Computed values

Sc<sub>2</sub>SnN [R-3m]
functional: SevenNet-l3i5 (machine-learned potential)
stiffness matrix element C44: 54.82 GPa
Poisson's ratio (Hill): 0.295
isotropic aggregate V<sub>P</sub>: 5.739 km/s
transverse elastic wave velocity in the polycrystal: 3.093 km/s
Debye characteristic temperature from elastic data: 397.0 K